Task: estimate the r²SCAN result for NNaSr [P4/nmm] (remark: without LO-TO splitting).
Answer: maximum zone-center phonon frequency (no LO-TO splitting) 374 cm-1

Task: estimate the r²SCAN result for AuTe3TlZr [Cmc21] (remark: without LO-TO splitting).
Answer: maximum zone-center phonon frequency (no LO-TO splitting) 204 cm-1

Task: estimate the r²SCAN result for CsInO2 [I-42d] (remark: without LO-TO splitting).
Answer: maximum zone-center phonon frequency (no LO-TO splitting) 686 cm-1

Q: What does r2SCAN+rVV10 give for AlC2LiN4 [C2/m] (remark: without LO-TO splitting)?
A: The maximum zone-center phonon frequency (no LO-TO splitting) is 2176 cm-1.